DFT results

HSE06 hybrid DFT run on monoclinic Ca₃Bi₃As₂PS₃ in Cm finished: mean S–neighbor distance (6 nearest neighbors) = 2.947 Å
r2SCAN meta-GGA run on V4SeS3 in Pm finished: mean S–neighbor distance (6 nearest neighbors) = 2.441 Å, mean Se–neighbor distance (6 nearest neighbors) = 2.524 Å
DFT (PBEsol) run on triclinic Cd₂Pb₄Sn₆Te₁₀SeS in P1 finished: mean S–neighbor distance (6 nearest neighbors) = 2.936 Å
r2SCAN meta-GGA run on monoclinic Sc₆Te₃S₂ in C2 finished: mean S–neighbor distance (6 nearest neighbors) = 2.576 Å, mean Te–neighbor distance (6 nearest neighbors) = 2.908 Å
HSE06 hybrid DFT run on monoclinic La₂YIn₃S₆ in C2/m finished: mean S–neighbor distance (6 nearest neighbors) = 3.053 Å
DFT (PBEsol) run on monoclinic ordered Pb₄Se₁.₅S₁.₅ in C2/m finished: mean S–neighbor distance (6 nearest neighbors) = 2.932 Å, mean Se–neighbor distance (6 nearest neighbors) = 3.021 Å